[AM05] AuSn₈Sb (space group No. 21), +2.25% biaxial strain in the (001) plane: calculated VBM–CBM gap = 0.0 eV
[r2SCAN meta-GGA] GeBi₂Sb₂Te₇ (space group No. 156), +1.5% biaxial strain in the (0001) plane: electron effective mass = 0.15 m_e